Calculated properties

With PET-OMat-S (machine-learned potential), we obtain for hexagonal MnSiTa in P-62m a lowest Γ-point phonon frequency excluding acoustic modes (imaginary reported as negative) of 117.8 cm^-1.
Calculations on AlBN2 in P3m1 (at 4 GPa) with GW (G0W0 from PBE) yield a calculated lowest direct band-gap energy E_dir of 6.791 eV.
Calculations on a freestanding sheet of Bi3SbTe6 (-3% in-plane biaxial strain) with r2SCAN yield an ionization potential (IP) of 5.03 eV.
With PBE, we obtain for trigonal CaGe2 in P-3m1 a mean atomic volume of 23.6 A^3/atom.
Calculations on rhombohedral ClNPb2 in R-3m with LDA (remark: without LO-TO splitting) yield a highest optical phonon frequency at Γ of 334 cm^-1.
Calculations on Ge5SiN8 in I-4 (+0.5% biaxial strain in the (001) plane) with PBEsol (remark: doubtful) yield a mh* (harmonic average over directions) of 1.425 m_0.
With PBE, we obtain for MnGa4 in Im-3m (-3% uniaxial strain along [111]) a magnetic moment per atom of 0.00 μB/atom.
Calculations on trigonal Ag2BrCl2Li in P3m1 (under biaxial strain of +3% in the (0001) plane) with PET-MAD-S 1.6+D3(BJ) (machine-learned potential) yield a mean atomic volume of 21.0 A^3/atom.